Calculated properties

otherwise H-passivated (110) surface of Si, band of the Si-H stretch of SiH bonded to three Si (2 modes per cell) at the reacting site before the step SiH2Cl2(g) → SiH2Cl* + Cl* (at two bonded surface atoms (bare Si and bare Si)), cell covering 1.3 square nanometres by r²SCAN+rVV10 → harmonic wavenumber of the band's lowest mode 2140 cm-1, harmonic wavenumber of the band's highest mode 2155 cm-1
amorphous Si2N2O surface terminated with 1.7 NH2, 3.4 OH and 3.4 NH groups per nm², reaction OH* + BuSH → SBu* + H2O (BuSH = butanethiol), cell footprint 1.18 nm² by ωB97M-V//r²SCAN+rVV10 (remark: not checked against measurements; its edge-sharing tetrahedra may be unusually reactive; one patch of a glass that a learned potential made; the slab has a lower form) → reaction energy (from the separated reactants to the adsorbed products) -0.30 eV, reaction energy (from the separated reactants to the separated products) 0.26 eV, desorption energy of the gaseous product 0.56 eV
gaseous Y(EtCp)⁺, doublet, rearranged, cation of: (ethylcyclopentadienyl)yttrium by ωB97X-D3(BJ) → shortest Y-C distance 2.434 Å
gas-phase reaction cyclo[C(CH(CH3)2)CH2CH2C(CH3)CHCH] → cyclo[C(CH(CH3)2)CHCH2C(CH3)CHCH] + H by rev-vdW-DF2//PBE0-D3(BJ) (remark: not checked against measurements) → reaction enthalpy at 298 K 304.9 kJ/mol
a single B adatom on Co(0001) by RPBE (remark: the same calculation in r2SCAN+rVV10 missed its lab check on barriers) → hopping diffusion barrier in the easiest direction 0.133 eV
α-quartz SiO2 (P3221), Ge on Si's site, charge -1, spin 1/2, about C1 symmetry, nucleus: Ge with 4 O at 1.80 to 1.92 Å, part of the defect and with the most spin by DD-PBE0 on HSE06 geometries (remark: a lower, rearranged state exists) → quadrupole coupling eQVzz/h of ⁷³Ge 39.4 MHz, net spin on the atom (in its Voronoi cell) 0.470 electrons
Lu-substituted In2O3 (Ia-3, 3.12% of In atoms replaced, dopant density 9.5×10²⁰ cm⁻³), periodically repeated neutral dopants, site with 6 O neighbors and point symmetry 2, r2SCAN lattice constants of the pristine host, no SOC by TASK on r²SCAN geometries (remark: not checked against measurements; another form is close in energy, and other methods may prefer it) → dopant scattering potential for electrons (rms matrix element times cell volume, between states 0.62 Å⁻¹ apart and 1.21 eV from the band edge) 54 eV Å³
dissociative electron attachment to gas-phase FSO3H yielding O⁻ and HOSFO, parent molecule: fluorosulfonic acid by B2GP-PLYP-D3(BJ)//ωB97X-D3(BJ) (remark: not checked against measurements) → thermochemical threshold energy at 0 K 2.84 eV
the second intermediate in the aqueous cleavage of the Si-O bond of Si(OH)3-OSn(OH)3 (a cluster model of a silicate of Sn) by HF2⁻, 3 further explicit waters, etchant at 1 mol/L, associative path; at this point: adduct by ωB97M-V/SMD//B3LYP-D4 → Si-O Wiberg bond order (bond to the leaving group) 0.74, intrinsic atomic orbital charge on the central Si 1.89 e, intrinsic atomic orbital charge on the leaving O -1.03 e, Si-F Wiberg bond order (new bond) 0.49
AlClF_ads → AlCl_ads + F_ads on aluminum-terminated RuAl(100) by harmonic transition-state theory on r²SCAN+rVV10//rev-vdW-DF2 (remark: the same calculation in rev-vdW-DF2 missed its lab check on barriers) → log10 of the forward rate constant in s⁻¹ (200 °C) 4.2, log10 of the forward rate constant in s⁻¹ (300 °C) 5.7, log10 of the forward rate constant in s⁻¹ (400 °C) 6.8, log10 of the backward rate constant in s⁻¹ (300 °C, per site at unit coverages) 10.0
dissociation of gaseous GeCl2(NH2)2⁺ into GeCl(NH2)2 and Cl⁺ by ωB97M-V//ωB97X-D3(BJ) (remark: not checked against measurements) → dissociation energy at 0 K 7.59 eV
layered hexagonal (held flat) AlN with Sc on 33.3% of the cation sites, clamped to the wurtzite phase's (0001) plane at 0% biaxial strain, one quasi-random Al32Sc16N48 cell by r²SCAN+rVV10 → mean Bader charge of Al 2.52 e, mean Bader charge of Sc 1.85 e, mean Bader charge of N -2.29 e
wurtzite Al0.67Sc0.33N with Si on 2.08% of the cation sites and C on 2.08% of the anion sites, zero pressure, one Al31Sc16SiCN47 SQS, single-domain state by DFT-PBEsol (remark: not checked against measurements) → elastic constant C11 297 GPa, elastic constant C12 150 GPa, elastic constant C13 132 GPa, elastic constant C33 186 GPa, elastic constant C44 98 GPa
Mo(110), with half a layer of O in threefold hollows (2×1), Mo atom (bonded to 6 C) of intact adsorbed Mo(CO)6, coverage 0.89 per nm² by RPBE ΔSCF on r²SCAN+rVV10 geometries (remark: not checked against measurements; at best metastable, as a reacted form is lower; less sure for a transition metal in a compound) → core-level Mo 3d5/2 binding-energy shift (relative to Mo bonded to 6 C in gaseous hexacarbonylmolybdenum, after adding the adsorbate-free surface's work function) -1.86 eV
an O vacancy near the interface of amorphous Al2O3 on amorphous SiO2, 5.9 Å into the amorphous SiO2 from interface 2, at a site bonded to 2 Si by HISS (remark: one site in one model; not converged with the cell's size; the same calculation in HSE06 missed its lab check) → transition level above valence band of amorphous Al2O3 (+2/0) 2.49 eV
single silicon atom adsorbed on the yttrium-terminated (010) face of YSi in the CrB structure, non-reconstructed surface, lowest-γ termination by PBEsol + transition-state theory with r²SCAN vibrations (remark: the same calculation in r2SCAN missed its lab check on pure metals' adatoms; this ideal face wouldn't be stable in equilibrium) → log10 of the defect's own diffusion coefficient in cm²/s at 300 °C (across [001]) -21.5
the reaction CH3CH2C* → CH3CHC* + H* on Ru(10-15) by r²SCAN+rVV10//rev-vdW-DF2 (remark: the same calculation in rev-vdW-DF2 missed its lab check) → activation barrier from the adsorbed reactant 0.40 eV
organosilicate glass (SiCOH) with CH3/Si = 1 (Si22C22O33H66 model), reaction Si-O + HBr → Si-Br + H-O of one molecule with one Si-O bond, at one 1.64 Å bond picked for a low transition state, with the attacked Si bonded to O at 1.61, O at 1.64, O at 1.64 and C at 1.84 Å, and the leaving O to 2 Si at an angle of 127° to the bond by PBE0-D3(BJ) on r²SCAN+rVV10 geometries (remark: not checked against measurements; the glass is a bond-switching model) → energy of the molecule beside the bond before it reacts (relative to the free gas and the empty glass) -0.51 eV
non-crystalline In–Ga–Zn oxide with [In]:[Ga]:[Zn] = 2:1:1, O atom (bonded to 3 In and 1 Zn at 2.00 to 2.40 Å), quenched structure 1, no defects by LAK on r²SCAN geometries (remark: such values missed their lab check; a learned potential made the glass) → quadrupole coupling C_Q of ¹⁷O 3.62 MHz
4H-carborundum (P6_3mc), Ag-on-Si substitution (Ag_{Si}), Si_h site, net magnetic moment 3 μB when the charge is 0 and 2 μB when it is -1 by DD-r²SCAN + one-dimensional multiphonon theory with HSE06 coupling (remark: the spin is unsure; other routes probably dominate; such values missed their lab check badly, and real capture can be far faster) → direct multiphonon capture cross-section at 300 K (hole capture at charge -1) 1.7e-24 cm²
amorphous In-Zn oxide (In:Zn = 1:2), H atom (neighbours Zn at 1.60 Å (which has 3 O), In at 1.96 Å (5 O); nearest O at 2.39 and 2.46 Å) at interstitial H (charge -1; as H on metal; nearest metals Zn at 1.6 Å, In at 2.0 Å, Zn at 2.3 Å, Zn at 2.8 Å and In at 3.3 Å) by HSE06 on r²SCAN geometries (remark: such values missed their lab check, which had only other elements; a learned potential made the glass; usually not the lowest form at this charge) → quadrupole coupling C_Q of ²H 0.066 MHz, field-gradient asymmetry η 0.38
CH3CHCH2N(CH3)CH3* → CH3N(CH3)CH2CHCH2* + H* on Ni/Si-terminated NiSi(111) by RPBE//rev-vdW-DF2 → activation barrier from the adsorbed reactant 1.80 eV
initially clean Cu(100) after adsorption of 7.9 Cl atoms per nm², simulation cell with a 1.01 nm² cross-section parallel to the surface by r²SCAN+rVV10 (remark: from a provisional projection) → mean ICOHP of the intact back bonds to Cu before the modification (surface Cu bonded to 2 Cl of the added atoms) -0.91 eV, mean ICOHP of the intact back bonds to Cu after the modification (surface Cu bonded to 2 Cl of the added atoms) -0.81 eV
θ-Ga2Cu by RPBE → lattice constant a 2.8938 Å, lattice constant c 5.9133 Å [measured: a = 2.83, c = 5.839 Å (θ, tetragonal)]
bare Mo(110) versus methylated amorphous SiO2 (a model of SiOCH), with 2.8 Si-CH3 and 1.4 OH per nm², initial uptake of bis(ethylcyclopentadienyl)ruthenium after the inhibitor acetylacetone (enol) (100 Pa; a full layer wherever it stays), precursor at 10 Pa by transition-state theory on r²SCAN+rVV10 (no better than guessing on published processes) (remark: this method missed its lab check on sticking probabilities; first steps on ideal surfaces, not a film's selectivity; one patch of a glass that a learned potential made; the slab may have a lower form; this approach missed its lab check on selectivity; uptake on Mo(110) may be too high; uptake on SiOCH may be too high) → log10 of the uptake rate on Mo(110) over that on SiOCH (250 °C) -3.7, log10 of the uptake rate on Mo(110) over that on SiOCH (350 °C) -4.0
NiO (100) surface, no adsorbates, reaction Ni* + 2 HCl(g) + 2 NMe3(g) → Ni vacancy holding 2 H + NiCl2(NMe3)2(g) at a top Ni atom (originally bonded to 5 O), simulation cell with a 1.38 nm² cross-section parallel to the surface by ωB97M-V//r²SCAN+rVV10 (remark: not checked against measurements) → overall reaction energy per atom removed -1.87 eV
electron-induced dipolar dissociation of gaseous GeBr2I into I⁻ and GeBr2⁺ by r²SCAN-D4//ωB97X-D3(BJ) (remark: not checked against measurements) → thermochemical threshold energy at 0 K 7.58 eV
bare (100) face of W, one impact of a neutral 8 eV He atom, incident along the normal, on a line that passes 1.46 Å from W at the top and 1.59 Å from W at the top, slab at 0 K by r²SCAN molecular dynamics (remark: not checked against measurements; one trajectory, not a mean) → kinetic energy of the reflected He 7.19 eV, share of its energy that the reflected He keeps 89.9 %, exit angle of the reflected He (from the normal) 29 degrees, scattering angle of the reflected He (from its incident direction) 151 degrees
the Σ57 (871)[-111] symmetric tilt grain boundary in fcc Al by DFT-r2SCAN (remark: may depend on the cell's size) → shortest Al-Al distance 2.59 Å
bare (110) face of GaAs, C atom (bonded to H and 2 C; one of 3 alike) of intact adsorbed pyridine, adsorbed at an areal density of 0.74/nm² by HSE06 ΔSCF on r²SCAN+rVV10 geometries (remark: not checked against measurements; less sure, as electrons probably drifted into a level that the hole pulls down) → core-level C 1s binding-energy shift (relative to C bonded to H and 2 C in gaseous pyridine, 1.39 and 1.39 Å from its heavy neighbours) -0.27 eV
gas-phase dissociative ionization e⁻ + tBuOH → tBu + OH⁺ + 2 e⁻, parent molecule: tert-butanol by r²SCAN-D4//ωB97X-D3(BJ) → thermochemical threshold energy at 0 K 16.71 eV
sapphire (aluminium oxide), Cr-on-Al substitution (Cr_{Al}), spin state with total moment 4 μB for defect charge -1 and 5 μB for defect charge -2 by DD-r²SCAN + one-dimensional multiphonon theory with HSE06 coupling (remark: other routes probably dominate; such values missed their lab check badly, and real capture can be far faster) → direct multiphonon capture cross-section at 300 K (electron capture at charge -1) 5.4e-20 cm²